DFT results

* Ru2B3 [P63/mmc], at 300 K: r2SCAN median free path (heat carriers) 120 nm, median speed (heat carriers) 4.0 km/s, median lifetime (heat carriers) 32 ps